DFT results

Calculations on the gold selenide Au5Se (No. 189) with PBEsol yield a volume of 17.5 Å³ per atom. With r2SCAN, we obtain for ordered Mg0.6Zn0.4O (No. 71) (at 2 GPa) a volume of 9.4 Å³ per atom. Calculations on the rubidium lithium fluoride RbLi2F3 (No. 71) with HSE06 yield a volume of 12.4 Å³ per atom. With HSE06, we obtain for ZnZrIrNi intermetallic (No. 216) a volume of 15.0 Å³ per atom.